Computed values

Within r²SCAN, tetragonal V2Co2Ir2ZnAl [#115] is found to have an interband ε2 at 3 eV of 23 and an interband ε2 at 5 eV of 10.

monoclinic TlReOBr4 [#12] was studied in r²SCAN+rVV10, where its O-site Vzz equals 1.64 ×10²¹ V/m², its EFG asymmetry parameter η at the O site equals 0.07, its O NQCC (absolute value) equals 1.01 MHz and its frequency of the uppermost O NQR line equals 0.304 MHz.